{"formula": "Ga5BP6", "sg": "Cm, No. 8", "xc": "DFT (LDA)", "remark": "doubtful: it includes the strain energy of another functional's geometry", "E_form [eV atom⁻¹]": -0.35}